Formula	Symmetry	Theory	Shear modulus G [GPa]	Elastic modulus (E) [GPa]	Poisson's ratio	Density [g/cc]	Bulk modulus B [GPa]	Elastic anisotropy index Aᵁ
SrBaSi	P4/nmm	r2SCAN meta-GGA	13.2	33.9	0.29	3.76	26.0	1.0
Sr2CoB2O6	C2/m	r²SCAN+U	49.2	129	0.31	4.65	106	1.5